Cr₂SeTe [#38] | r²SCAN (remark: doubtful: it includes the strain energy of another functional's geometry) | heat of formation -0.44 eV per atom
Ni₄GeSi₃ [#4] | optB88-vdW | heat of formation -0.37 eV per atom
AgAlO2 [R3m] | MACE-MPA-0 (machine-learned potential) | heat of formation -2.00 eV per atom
Y2CuS4 [I4/mmm] | PBE (remark: doubtful: it includes the strain energy of another functional's geometry) | heat of formation -1.30 eV per atom
Pd₂Te₂SeS [#156], P3m1-type order, 25% pairs of dissimilar atoms | LDA | heat of formation -0.35 eV per atom
CaPbRu₂O₆ [#121] | PBE | heat of formation -1.37 eV per atom
ScInAlN₃ [#107] | PBEsol | heat of formation -0.96 eV per atom
WCoGe [#151] | PBEsol | heat of formation 0.16 eV per atom
Sc2ZrN2S2 [P-6m2] | PET-OMAD-S (machine-learned potential) | heat of formation -1.50 eV per atom
BaSrO₂ [#74], atomic ordering with C2/m symmetry | SevenNet-0 (machine-learned potential) | heat of formation -2.62 eV per atom
Ag2PbPAs [P4mm] | PET-OMAD-S (machine-learned potential) | heat of formation 0.24 eV per atom
Ta₂SeS [#187] | PBE | heat of formation -0.52 eV per atom
HfZr₃Si₄ [#47] | PBEsol | heat of formation -0.62 eV per atom
Zn₃CdSnSiO₈ [#160] | MACE-MPA-0 (machine-learned potential) | heat of formation -1.73 eV per atom
spinel CuCo2Se4 [Fd-3m] | PBEsol (remark: doubtful: it includes the strain energy of another functional's geometry) | heat of formation -0.35 eV per atom
Nb₆WC₂P₅ [#156] | PBEsol | heat of formation -0.73 eV per atom
TiHf₂S₃Se₃ [#156] | PBEsol (remark: doubtful: it includes the strain energy of another functional's geometry) | heat of formation -1.42 eV per atom
boron nitride (BN), 2D sheet | PBE | heat of formation -1.29 eV per atom
Na₄SnO₃ [#9] | PBEsol | heat of formation -1.42 eV per atom
NbMo₂TaS₈ [#44] | PBE+D3(BJ) | heat of formation -1.07 eV per atom
SrCo₄Pb₂ [#69] | PBE | heat of formation 0.16 eV per atom
PtMoS2Te2 [P-6m2] | PBE (remark: doubtful: it includes the strain energy of another functional's geometry) | heat of formation 0.02 eV per atom
ZrTi₂N₃ [#164] | PET-OMat-S (machine-learned potential) | heat of formation -1.75 eV per atom
PtNiSi₂ [#26] | PBEsol | heat of formation -0.65 eV per atom
CsLiClI [#160] | LDA | heat of formation -1.78 eV per atom
lead zirconate (PbZrO₃) [#99] | PBEsol | heat of formation -2.59 eV per atom
GeSiO₄ [#216] | r²SCAN (remark: doubtful) | heat of formation -2.34 eV per atom
FePtNi₆ [#123] | LDA (remark: doubtful: it includes the strain energy of another functional's geometry) | heat of formation -0.04 eV per atom
YVSe₄ [#156] | PBE+D3(BJ) (remark: doubtful) | heat of formation -0.85 eV per atom
ScAlN2 [P4/mmm] | PBEsol | heat of formation -1.54 eV per atom
Pb₆Cd₂S₃Se₅ [#6] | r²SCAN | heat of formation -0.66 eV per atom
WMoS₂Se₂ [#6] | PBE+D3(BJ) | heat of formation -0.80 eV per atom